Calculations on ordered ZnS₀.₆Te₀.₄ in C2, no. 5 with PBE yield a m_e* of 0.14 m₀. With PBEsol, we obtain for LaYTa₂O₈ in P2, no. 3 a m_e* of 1.71 m₀. Calculations on a 2D slab of r-BN (layer count 1) with non-SCC DFTB+LJ (tight binding) yield a m_e* of 0.54 m₀. With PBEsol, we obtain for YGaO₃ in R-3c, no. 167 a m_e* of 0.51 m₀. Calculations on a 2D slab of 2H-SnS₂ in P-3m1, no. 164 (layer count 1) with PBE+D3(BJ) yield a m_e* of 0.38 m₀. With r2SCAN, we obtain for InGa₃AlPAs₄ in Cm, no. 8 a m_e* of 0.07 m₀. Calculations on HfTiSiGeO₈ in I-4m2, no. 119 with PBE+U (remark: doubtful) yield a m_e* of 6.78 m₀. Calculations on In4BrCl3 in Cm with r2SCAN yield a m_e* of 0.29 m₀.